First-principles data

compound	case	method	TS bond length of the new Si-N bond [angstrom]	TS bond length of the scissile Si-Cl bond [angstrom]
β-Si3N4(0001) slab with 6.0 NH2 and 6.0 NH surface sites per nm²	reaction N-Si(SiCl3)Cl2* + NH2 → N-Si(SiCl3)Cl(NH2)* + Cl (ligand's substitution by a radical; following N-H* + Si2Cl6 → N-Si(SiCl3)Cl2* + HCl; the grafted Si is bonded to one NH of the surface; SiCl3 = trichlorosilyl), in-plane supercell area of 1.50 nm²	r²SCAN+rVV10	2.69	2.07